- Ga5AlP6 (No. 156), +1% uniaxial strain along [1-100], other dimensions held: GLLB-SC mean electron mass 0.19 m_e